Calculated properties

Pt4AuZn10 [R-3m, #166] was studied in r2SCAN, where its plasma frequency equals 6.55 eV, its rms Fermi velocity equals 10.4 ×10⁵ m/s, its resistivity times mean free path equals 12.7 ×10⁻¹⁶ Ω m², its lowest plasma frequency equals 5.29 eV, its highest plasma frequency equals 7.09 eV and its resistivity times mean free path along best axis equals 11.1 ×10⁻¹⁶ Ω m².

Zr3Co4Ga2 [C2/m, #12] was studied in r2SCAN, where its mean Bader charge (Zr) equals 1.45 e, its mean Bader charge (Co) equals -0.93 e and its mean Bader charge (Ga) equals -0.31 e.